DFT results

crystal & space group & method & energy of a vacancy of S in a face [eV] \\
\hline
Lu2HfS5 & No. 12 & r2SCAN+D4 & 4.41 \\